First-principles data

| Compound | Space group | Case | Functional | Remark | Hole effective mass (harmonic mean over directions) [m₀] |
|---|---|---|---|---|---|
| AlB<sub>3</sub>N<sub>2</sub>As<sub>2</sub> | No. 25 | under an applied pressure of 4 GPa | rev-vdW-DF2 | doubtful | 0.371 |
| Sn<sub>2</sub>GeSiO<sub>8</sub> | No. 35 | - | PBEsol | - | 1.480 |